Computed values

At the DD-RSH-CAM level, Ti2Pt2GaSb in I-42d, tetragonal shows a calculated smallest direct gap of 1.157 eV.